Simulation summary

r²SCAN+rVV10 predicts that NH4TlGe2Cl6 [P21] has a formation energy of -0.90 eV/atom.

r2SCAN predicts that Co$_{5}$FeTa$_{2}$B$_{2}$ [P4/mbm] has a formation energy of -0.36 eV/atom.

HSE06 gives AgMgAlS3 [C2221] a formation energy of -1.08 eV/atom.

r2SCAN predicts that Sc$_{3}$O [P-3m1] has a formation energy of -1.54 eV/atom.

r2SCAN predicts that ZnSc$_{4}$HfAs$_{6}$O$_{24}$ [Imm2] has a formation energy of -2.31 eV/atom.

r²SCAN+rVV10 gives Th$_{6}$SrNa$_{6}$F$_{30}$ [R-3] a formation energy of -4.02 eV/atom.

When CdS (hexagonal, P63mc) is measured, the formation enthalpy is -161.9 kJ/mol. r²SCAN+rVV10 predicts that CdS (cadmium(II) sulfide) [P6$_{3}$/mmc] has a formation energy of -0.73 eV/atom.

r2SCAN predicts that Zr$_{20}$ThLu$_{6}$C$_{26}$ [Fm-3m] has a formation energy of -0.82 eV/atom.

PBE0 gives pyrochlore yttrium digermanate [Fd-3m] a formation energy of -2.72 eV/atom.

r2SCAN gives Li2Pt3Cu2 [Ibam] a formation energy of -0.27 eV/atom.

r2SCAN predicts that Mo$_{12}$Ir$_{3}$Bi$_{5}$O$_{48}$ [R3] has a formation energy of -1.80 eV/atom.

r2SCAN predicts that RbAlO2 [I-42d] has a formation energy of -2.79 eV/atom.

In experiments on IrS2 (Pnma), the formation enthalpy is -138 kJ/mol, or -0.4768 eV/atom. r2SCAN gives IrS$_{2}$ (iridium(IV) sulfide) [P-1] a formation energy of -0.42 eV/atom.

r²SCAN+rVV10 gives TaK$_{3}$S$_{4}$ [Pnma] a formation energy of -1.48 eV/atom.

r2SCAN predicts that Hf$_{2}$LuCsO$_{6}$ [P-31m] has a formation energy of -3.41 eV/atom.

r2SCAN predicts that Pt$_{3}$Mo [C2/m] has a formation energy of -0.31 eV/atom.

Experiment gives Mg2SiO4 (Pnma) a formation enthalpy of -2176.9 kJ/mol (forsterite, 298 K). r²SCAN+rVV10 gives forsterite (Mg2SiO4) [Pnma] a formation energy of -3.14 eV/atom.

r²SCANh predicts that KZn5V5O17(SO4) [P1] has a formation energy of -2.14 eV/atom.

r2SCAN predicts that CuIn [Pnma] has a formation energy of 0.03 eV/atom.

r2SCAN predicts that La$_{3}$Si$_{4}$ [Immm] has a formation energy of -0.78 eV/atom.

r2SCAN gives Ga$_{3}$Cu$_{6}$Zr$_{17}$Sc$_{2}$Si$_{25}$S$_{4}$ [Amm2] a formation energy of -0.80 eV/atom.

r2SCAN predicts that BaTiN2 [P3121] has a formation energy of -1.48 eV/atom.

r²SCAN0 predicts that Mg$_{8}$WO$_{32}$S$_{7}$ [Cm] has a formation energy of -2.04 eV/atom.

r²SCAN+rVV10 gives In2V3Cl8 [C2/m] a formation energy of -1.49 eV/atom.

r2SCAN predicts that Al$_{2}$Ni$_{4}$FeTi [P4/mmm] has a formation energy of -0.48 eV/atom.

r²SCANh predicts that TcNb$_{7}$B$_{8}$O$_{32}$ [I-42m] has a formation energy of -2.68 eV/atom.

r2SCAN gives ZrCuCsSe$_{2}$S [Cmcm] a formation energy of -1.40 eV/atom.

r2SCAN gives Fe6CoPd3 [C2/m] a formation energy of -0.06 eV/atom.

r²SCAN+rVV10 predicts that Hg$_{7}$MoAs$_{7}$P$_{6}$ [R3] has a formation energy of 0.14 eV/atom.

r²SCAN+rVV10 predicts that AgBa$_{4}$Na$_{3}$Te$_{4}$F$_{4}$ [P-42m] has a formation energy of -2.45 eV/atom.

r2SCAN gives Ta$_{4}$Hf$_{3}$Ba$_{8}$O$_{24}$ [P-3m1] a formation energy of -3.45 eV/atom.

r²SCAN+rVV10 predicts that La$_{5}$Sb$_{2}$Te$_{2}$ [I4/mmm] has a formation energy of -1.53 eV/atom.